compound & system & method & remark & result \\
\hline
F at the Σ3 (110) twist grain boundary in bcc Mo & interstitial, 1.19 solute atoms per nm² & PBEsol + Landauer transport & the same calculation in r2SCAN missed its lab check on pure metals' clean boundaries; may not be converged & specific resistance added to the clean boundary's 0.118 fΩ m²; specific resistance 0.859 fΩ m²; mean electron reflection probability 50.7 %; Landauer conductance per area 0.5899 ×10¹⁵ S/m² \\
N in the Σ = 5 (210) symmetric tilt boundary of fcc Cu, tilt axis [001] & interstitial solute, areal density 1.17 nm⁻² & r2SCAN + Landauer transport & this method missed its lab check on pure metals' clean boundaries & specific resistance added to the clean boundary's 0.188 fΩ m²; specific resistance 0.330 fΩ m²; mean electron reflection probability 27.6 %; Landauer conductance per area 0.8374 ×10¹⁵ S/m² \\
interstitial O at the asymmetric 53° GB in hexagonal close-packed Ru with boundary planes (12 -10 -2 3)/(-4 -6 10 13) & site at rank 83 of 161 in descending stability according to a machine-learned interatomic potential, solute atoms per area 0.77 nm⁻² & r2SCAN + Landauer transport & this method missed its lab check on pure metals' clean boundaries & specific resistance added to the clean boundary's 0.034 fΩ m²; specific resistance 0.821 fΩ m²; mean electron reflection probability (incident from the (12 -10 -2 3) grain) 53.0 %; mean electron reflection probability (incident from the (-4 -6 10 13) grain) 60.1 %; Landauer conductance per area 0.6889 ×10¹⁵ S/m² \\